First-principles data

At the harmonic transition-state theory on r2SCAN+rVV10//rev-vdW-DF2 level, loss of one O atom from adsorbed MoOBr3 to the surface, forming MoBr3* and O*, on Si-terminated Mo5Si3(110) (remark: the same calculation in rev-vdW-DF2 missed its lab check on barriers) shows a decadic logarithm of the forward rate coefficient in s⁻¹ at 200 °C of 10.3, a decadic logarithm of the forward rate coefficient in s⁻¹ at 300 °C of 10.8, a decadic logarithm of the forward rate coefficient in s⁻¹ at 400 °C of 11.1 and a log10 of the reverse rate coefficient in s⁻¹ per surface site at 300 °C, for unit coverages of the reacting species of -1.1.
According to r2SCAN ΔSCF on r2SCAN+rVV10 geometries, a C atom (in C12H10Co2O6; bonded to H, C and 2 Co) of reacted dicobalt hexacarbonyl tert-butylacetylene (rearranged) on pristine monoclinic ZrO2(-111) (coverage 0.75 × 10¹⁴ cm⁻²) (remark: not checked against measurements; other products may be lower) has a core-level C 1s binding-energy shift (relative to C bonded to H, C and 2 Co in gaseous CCTBA) of -0.32 eV, an initial-state part of the C 1s shift (relative to C bonded to H, C and 2 Co in gaseous CCTBA) of 0.81 eV and a final-state (screening) part of the C 1s shift (relative to C bonded to H, C and 2 Co in gaseous CCTBA) of -1.13 eV.
At the PBEsol on HSE06 geometries level, the Al_{Hf}-Vac_{O} associate in hafnium dioxide in Pca2_1 (charge +2, spin 1/2, on the O site with 4 Hf at a mean 2.18 Å, about C1 symmetry, nucleus: Hf with 7 O at 2.04 to 2.50 Å, 2.5 Å from the atom with the most spin) (remark: the electron may be partly the host's own; the isotropic part lacks core polarization) shows an isotropic hyperfine coupling constant of ¹⁷⁷Hf of -7.28 MHz and a ¹⁷⁷Hf anisotropic hyperfine parameter b (A∥ = a + 2b) of 0.42 MHz.
According to r2SCAN on HSE06 geometries, the Ga_{As}-Ga_{As} associate in zincblende gallium(III) arsenide in F-43m (charge +1, spin 1/2, about Cs symmetry, nucleus: Ga with 4 As at 2.44 to 2.45 Å, 5.72 Å from the atom with the most spin, mean of 2 alike) (remark: the ground state is unsure) has a net spin within the atom's Voronoi cell of 0.021 electrons.
According to r2SCAN+rVV10 on rescaled rev-vdW-DF2 geometries, an atomic N overlayer on the Si-terminated (021) facet of ZrSi2 (axes c < a < b, 9.8 N atoms/nm²) (remark: the same calculation in rev-vdW-DF2 missed its lab check on pure metals; the layer reconstructs the surface, and other reconstructions may be lower) has an average N adsorption energy referenced to gaseous NH3 less 3/2 H2, negative if exothermic of -0.06 eV.
According to r²SCAN, Lu-doped InGaZnO4 (R3m, 6.25% of Ga sites, 7.7×10²⁰ cm⁻³) (Ga and Zn on separate crystal planes, periodically arranged neutral dopants, cell fixed to the undoped r2SCAN one, spin-orbit interaction omitted) (remark: not checked against measurements) has a VBM energy of the doped crystal relative to the pristine VBM, after alignment at the host cores of 0.007 eV, a Bloch character retained by the valence band edge of 99 %, a lutetium character of the valence band edge of 0.2 %, an EC(doped) − EC(undoped) with the host cores aligned of 0.069 eV, a remaining spectral weight at the bottom of the conduction band of 98 % and a Lu share of the CB edge of 0.9 %.
At the r2SCAN+rVV10 level, La,H-codoped monoclinic ZrO2 (P21/c) with La on 3.12% of cation sites and H on 1.56% of anion sites (σ = 0, single SQS configuration, Zr31LaO63H) shows an effective number of nearest neighbors of La of 6.7, an average first-shell bond length of La of 2.336 Å, an effective number of nearest neighbors of Zr of 6.7, an average first-shell bond length of Zr of 2.142 Å, an effective number of nearest neighbors of O of 3.4 and an average first-shell bond length of O of 2.146 Å.
According to PBEsol on HSE06 geometries, the Fe_{Ga}-Zn_{Ga} associate in wurtzite gallium(III) nitride (charge 0, spin 2, about C1 symmetry, nucleus: Ga with 4 N at 1.94 to 1.99 Å, 3.19 Å from the atom with the most spin) has a nuclear quadrupole coupling constant (NQCC) of gallium-69 of 13.1 MHz and a net spin within the atom's Voronoi cell of 0.007 electrons.